Compound, Space group, System, Theory, Remark, Result
ZrS2, -, "freestanding sheet, uniaxial strain of -0.75% parallel to the shortest primitive vector", PET-OMAD-S+D3(BJ) (machine-learned potential), -, min. optical phonon freq. at Γ (imag. as negative) 154.5 cm^-1
SnWO5, I4mm, -, vdW-DF-cx, -, min. optical phonon freq. at Γ (imag. as negative) -172.2 cm^-1
D022 TaAl3, -, uniaxial strain ∥ [001]: -2%, vdW-DF-C09, -, min. optical phonon freq. at Γ (imag. as negative) 165.1 cm^-1
CaCd2As2, P-3m1, -1.5% (0001) biaxial strain, PBEsol+D3(BJ), -, min. optical phonon freq. at Γ (imag. as negative) 71.14 cm^-1
ordered Sn0.5Ge0.25Si0.25O2, C2, -, SevenNet-0 (machine-learned potential), -, min. optical phonon freq. at Γ (imag. as negative) 54.67 cm^-1
ordered K0.5Li0.5TaO3, Cmmm, -, SevenNet-0 (machine-learned potential), -, min. optical phonon freq. at Γ (imag. as negative) -228.3 cm^-1
MnGeO4, Cmmm, -, PET-OMat-S (machine-learned potential), not the ground state, min. optical phonon freq. at Γ (imag. as negative) 90.25 cm^-1
PtNi5, C2/m, -, EAM (force field), -, min. optical phonon freq. at Γ (imag. as negative) 113.2 cm^-1
SnGeSi2O8, P3m1, -, MACE-MPA-0+D3(BJ) (machine-learned potential), -, min. optical phonon freq. at Γ (imag. as negative) -233.4 cm^-1
NaSrIn3P4, P-43m, -, PET-OMAD-S+D3(BJ) (machine-learned potential), -, min. optical phonon freq. at Γ (imag. as negative) 61.97 cm^-1
ordered Mg0.25Cd0.25Zn0.5O, Amm2, uniaxial strain ∥ [010]: -0.8%, PET-OMat-S (machine-learned potential), -, min. optical phonon freq. at Γ (imag. as negative) 51.45 cm^-1
ordered GaTe0.5Se0.5, P-3m1, uniaxial strain ∥ [0001]: -2.4%, PBE+D3(BJ), -, min. optical phonon freq. at Γ (imag. as negative) 23.58 cm^-1
LiNiSi2, Cmcm, -, MACE-MPA-0 (machine-learned potential), doubtful: it relaxed to a cell whose proportions differ from the given one's by over 8%, min. optical phonon freq. at Γ (imag. as negative) 97.49 cm^-1
TlIn2P3, P3m1, -, DFT-PBEsol, -, min. optical phonon freq. at Γ (imag. as negative) 37.62 cm^-1
GaAlSe3, R-3, -, DFT-PBEsol, -, min. optical phonon freq. at Γ (imag. as negative) 63.78 cm^-1
Hg2Mg5S6Te, R3m, -, PET-OMat-S (machine-learned potential), -, min. optical phonon freq. at Γ (imag. as negative) 22.22 cm^-1
ScBiSe2Te, -, freestanding sheet, DFT-PBEsol, -, min. optical phonon freq. at Γ (imag. as negative) 49.09 cm^-1
ordered AlAs0.5Sb0.5, Pmn2_1, -, DFT-PBEsol, -, min. optical phonon freq. at Γ (imag. as negative) 57.22 cm^-1
ZrAl2Sn, Pmm2, -, DFT-PBE, -, min. optical phonon freq. at Γ (imag. as negative) 46.20 cm^-1
KYS2, R-3m, -, DFT-PBE, -, min. optical phonon freq. at Γ (imag. as negative) 99.56 cm^-1; mean electronic dielectric constant ε∞ 4.783; mean long-wavelength refractive index 2.187; signed birefringence (nε − nω) -0.284
CoAl3, P4/mmm, +2.4% biaxial strain in the (001) plane, DFT-r2SCAN, -, min. optical phonon freq. at Γ (imag. as negative) 128.3 cm^-1
SiO2, P6_322, under an applied pressure of 2 GPa, non-SCC DFTB (tight binding), -, min. optical phonon freq. at Γ (imag. as negative) -30.51 cm^-1
AgAl, Pmmn, -, MACE-MPA-0 (machine-learned potential), -, min. optical phonon freq. at Γ (imag. as negative) 81.89 cm^-1
ordered Ga0.5Al0.5P0.75As0.25, Pm, +2.4% (100) biaxial strain, DFT-PBEsol, -, min. optical phonon freq. at Γ (imag. as negative) 75.32 cm^-1
WTe2, -, "sheet, +2% biaxial strain in its plane", Stillinger-Weber (force field), -, min. optical phonon freq. at Γ (imag. as negative) 111.3 cm^-1
Ag2CuSn, P3m1, -, PET-OMat-S (machine-learned potential), -, min. optical phonon freq. at Γ (imag. as negative) 44.40 cm^-1
Al3PAs2, P3m1, -, PET-MAD-S 1.6 (machine-learned potential), -, min. optical phonon freq. at Γ (imag. as negative) 69.33 cm^-1
InGaAlAs3, P3m1, -, PET-OMat-S (machine-learned potential), -, min. optical phonon freq. at Γ (imag. as negative) 44.17 cm^-1
TiNbCN, P4/mmm, same cell size and shape as HfNbCN, PET-MAD-S 1.6 (machine-learned potential), -, min. optical phonon freq. at Γ (imag. as negative) 129.8 cm^-1
Ni2Co3AgAl6, P-3m1, -, PET-OMat-S (machine-learned potential), -, min. optical phonon freq. at Γ (imag. as negative) 76.42 cm^-1
ordered MgTe0.25Se0.25S0.5, Cm, -, revPBE, -, min. optical phonon freq. at Γ (imag. as negative) 50.57 cm^-1
NaLaTi2O6, P4/mmm, -, SevenNet-l3i5 (machine-learned potential), -, min. optical phonon freq. at Γ (imag. as negative) -57.60 cm^-1